Within r2SCAN+U, MnSc2VO6 [P1] is found to have an effective mass of electrons at an angle of 21° to the crystallographic c axis of 12 m_e, an electron effective mass along a direction 23° from [1−10] of 25 m_e and an electron effective mass along a direction 10° from [11−1] of 41 m_e.
Na3Y2RhO6 [C2/m] was studied in r2SCAN, where its conduction-band effective mass along the [101] axis equals 1.4 m_e, its electron effective mass along the b axis equals 3.3 m_e and its electron effective mass along a direction 2° from [10−1] equals 6.3 m_e.
C5H5BrCuIN2 [P21/c] was studied in r2SCAN+rVV10, where its electron effective mass along the b axis equals 1.5 m_e, its conduction-band effective mass at 25° from the a axis equals 5.8 m_e and its electron effective mass along a direction 9° from [101] equals 14 m_e.
Sc6RhO12 [R-3] was studied in r2SCAN, where its in-plane (ab) electron effective mass equals 11 m_e and its me*[001] equals 16 m_e.
Within r2SCAN+rVV10, Pu4PCl5 [C2/m] is found to have an electron effective mass along the b axis of 3.3 m_e and an electron effective mass along a direction 4° from [10−1] of 18 m_e.
Within r2SCAN+rVV10, C10H21NO7Zn [P-1] is found to have a conduction-band effective mass at 4° from the a axis of 4.8 m_e, an electron effective mass along a direction 8° from [1−1−1] of 26 m_e and an electron effective mass along a direction 4° from [01−1] of 43 m_e.
HgInGaSe4 [I-4] was studied in r2SCAN+rVV10, where its in-plane (ab) electron effective mass equals 0.12 m_e and its me*[001] equals 0.16 m_e.
Within r2SCAN, K3AuGe4 [Pmmn] is found to have a me*[001] of 0.44 m_e, an electron mass parallel to the a-axis of 0.53 m_e and an electron effective mass along the b axis of 0.86 m_e.
Within r2SCAN+rVV10, FrK2H3 [P-3m1] is found to have an in-plane (ab) electron effective mass of 0.41 m_e and a me*[001] of 1.2 m_e.
Within r2SCAN, defect chalcopyrite manganese thiogallate is found to have an in-plane (ab) electron effective mass of 2.3 m_e and a me*[001] of 4.5 m_e.
BaSnP2Se8 [P-3] was studied in r2SCAN+rVV10, where its in-plane (ab) electron effective mass equals 0.16 m_e and its me*[001] equals 0.21 m_e.
TiVMo2O6 [R3] was studied in r2SCAN+U, where its in-plane (ab) electron effective mass equals 8.7 m_e and its me*[001] equals 9.8 m_e.
bismuth iron molybdate [C2/c] was studied in r2SCAN+U, where its me* (13° from a*) equals 3.6 m_e, its effective mass of electrons at an angle of 13° to the crystallographic c axis equals 5.0 m_e and its electron effective mass along the b axis equals 29 m_e.
Sr2(OH)2BrCl [P3m1] was studied in r2SCAN, where its in-plane (ab) electron effective mass equals 0.41 m_e and its me*[001] equals 0.40 m_e.
Within r2SCAN+rVV10, KTcH2F8 [P-1] is found to have a me* (11° from a*) of 45 m_e.
Zn2PaNpO8 [C2/m] was studied in r2SCAN, where its electron effective mass along the b axis equals 37 m_e.
Within r2SCAN, Ca2YPaN4 [P2/m] is found to have an electron effective mass along a direction 3° from [101] of 0.38 m_e, an electron effective mass along the b axis of 0.45 m_e and an electron effective mass along a direction 3° from [10−1] of 1.8 m_e.
Ba2ThTiS6 [C2/m] was studied in r2SCAN+rVV10, where its electron effective mass along the b axis equals 0.56 m_e, its me*[001] equals 0.73 m_e and its effective mass of electrons normal to the (100) plane equals 2.3 m_e.
Within r2SCAN, Bi2MgO5 [P2_1/c] is found to have a conduction-band effective mass along the [10−1] axis of 1.0 m_e, an electron effective mass along a direction 26° from [101] of 1.8 m_e and an electron effective mass along the b axis of 6.7 m_e.
Within r2SCAN+rVV10, SiTeCl [C2/m] is found to have an electron effective mass along the b axis of 0.32 m_e, a me*[001] of 0.45 m_e and an effective mass of electrons normal to the (100) plane of 14 m_e.
Within r2SCAN+U+rVV10, NaAgVBr6 [C2] is found to have an electron effective mass at 22° from the normal to the ab plane of 1.1 m_e, an electron effective mass along the b axis of 2.5 m_e and an electron effective mass along a direction 18° from [10−1] of 12 m_e.
K6Fe3Br14 [P1] was studied in r2SCAN+U+rVV10, where its electron mass parallel to the a-axis equals 21 m_e.
Within r2SCAN+rVV10, C18H15NO4 [P-1] is found to have a conduction-band effective mass at 4° from the a axis of 1.0 m_e, an electron effective mass at 2° from the b axis of 5.5 m_e and a me* (⊥ ab) of 17 m_e.
Cr(O2)F4 [P-1] was studied in r2SCAN+rVV10, where its electron effective mass at 20° from the normal to the ab plane equals 4.1 m_e and its electron effective mass along a direction 19° from [110] equals 29 m_e.
Within r2SCAN, CeRuH6 [R-3m] is found to have an in-plane (ab) electron effective mass of 18 m_e and a me*[001] of 18 m_e.
AsP3 [Pm] was studied in r2SCAN+rVV10, where its electron effective mass along a direction 2° from [10−1] equals 0.074 m_e, its electron effective mass along a direction 10° from [101] equals 0.17 m_e and its electron effective mass along the b axis equals 1.2 m_e.
Sr11Ru10O33 [P-1] was studied in r2SCAN, where its electron effective mass along a direction 3° from [111] equals 1.4 m_e, its electron effective mass at 15° from the b axis equals 14 m_e and its electron effective mass along a direction 15° from [10−1] equals 41 m_e.
Within r2SCAN, SrIr2P2 [P3_221] is found to have an in-plane (ab) electron effective mass of 1.0 m_e and a me*[001] of 0.51 m_e.
Li2CeNpS4 [P2/m] was studied in r2SCAN, where its electron effective mass along a direction 5° from [10−1] equals 0.68 m_e, its conduction-band effective mass along the [101] axis equals 0.75 m_e and its electron effective mass along the b axis equals 0.82 m_e.
Th(AsO4)Cl [C2/m] was studied in r2SCAN, where its electron effective mass along the b axis equals 1.8 m_e, its me*[001] equals 1.9 m_e and its effective mass of electrons normal to the (100) plane equals 10 m_e.
Within r2SCAN+rVV10, TlPuSn2Cl8 [P-1] is found to have a conduction-band effective mass along the [1−10] axis of 4.9 m_e and an electron effective mass along a direction 8° from [110] of 45 m_e.
Within r2SCAN+rVV10, CsCu2SnCl8 [P-1] is found to have an electron effective mass along a direction 13° from [10−1] of 37 m_e.